Computed values

Formula	Case	Method	Remark	log10 of the surface mass-transport diffusivity δD (cm³/s) at 100 °C, stoichiometric crystal	log10 of the surface mass-transport diffusivity δD (cm³/s) at 300 °C, stoichiometric crystal	log10 of the surface mass-transport diffusivity δD (cm³/s) at 400 °C, stoichiometric crystal
the Si vacancy on Si-terminated fluorite NiSi2(111)	ideal cut, lowest-energy termination	RPBE + transition-state theory with r2SCAN vibrations	the same calculation in r2SCAN missed its lab check on pure metals' adatoms; which defect holds an off-stoichiometry is unsure; this ideal face wouldn't be stable in equilibrium	-31.2	-23.4	-21.2